DFT results

formula	symmetry	functional	G [GPa]	modulus of elasticity [GPa]	Poisson's ratio σ	crystallographic density D_x [g cm⁻³]	K [GPa]	elastic anisotropy index Aᵁ
RbDy2Cl7	Pnma	r2SCAN+rVV10	9.0	24.0	0.33	4.01	19.9	6.3